Calculated properties

At the r2SCAN level, YCu2Ge2 (I4/mmm) shows a shear modulus of 61.6 GPa, a Young's modulus of 156 GPa, a Poisson ratio of 0.27, a density of 7.19 g/cm³, a hydrostatic bulk modulus of 111 GPa and a universal anisotropy index of 0.10.
At the r2SCAN level, cubic perovskite cesium calcium fluoride (Pm-3m, no. 221) shows an electron density of states mass of 0.46 m_e, an effective density of conduction states at 300 K of 7.7e+18 per cm³, a distance to the next conduction band of 0.75 eV, a hole mass of 7.0 m_e, a hole density of states mass of 25 m_e and an effective density of valence states at 300 K of 3.1e+21 per cm³.